{"formula": "SrMgAg2In2", "sg": "P-3m1", "xc": "HSE", "volume [Å³/atom]": 25.3}